Calculated properties

With RPBE//rev-vdW-DF2, we obtain for CH3OH on Ru(0001) with 1.3 DMBD nm⁻² preadsorbed (1.59 nm² cell, dmbd: 2,3-dimethylbutadiene) (remark: the same calculation in rev-vdW-DF2 missed its lab check on clean surfaces) an adsorption energy ΔE_ads (exothermic negative) of 0.02 eV.